With PBEsol ΔSCF on r²SCAN+rVV10 geometries, we obtain for a surface Ru atom (bonded to H, 6 Al and 4 Ru; level with the adsorbate-free surface's top heavy atom; one of 2 alike) beside reacted PH3 (split into HP (on Ru) and 2 × H (on Ru)) on bare RuAl(110) surface (adsorbate coverage of 1.00 per nm²) (remark: its lab check passed, but had no case like this; its calibration, in a metal, may not carry over; other products may be lower) a Ru 3d5/2 BE (vs. EF, one-point calibration to experiment) of 278.63 eV.